At the r2SCAN level, Ni substituting for Si at the Σ5 (310)[001] symmetric tilt grain boundary in fluorite NiSi$_2$ (segregation site: Si, 2.7 Å from the GB plane, GB area per antisite atom 0.92 nm²) (remark: not checked against measurements) shows a ΔE$_{seg}$ from a substitutional site in bulk NiSi$_2$ (negative = attractive) of 0.79 eV.